Computed values

According to DFT-r2SCAN, tetragonal Ga13Sb8P5 (No. 82) has a calculated density of 5.16 g/cm³, a ΔE vs. competing phases of 45 meV per atom and an E_coh of 3.16 eV/atom.
In experiments on HfGeTe (P4/nmm), the density is 9.88 g/cm³ (tetragonal, X-ray density). According to DFT-r2SCAN, tetragonal HfGeTe (No. 129) has a calculated density of 8.83 g/cm³, a ΔE vs. competing phases of -23 meV per atom, an E_coh of 4.93 eV/atom and a density of states at the Fermi energy of 0.20 per eV per atom.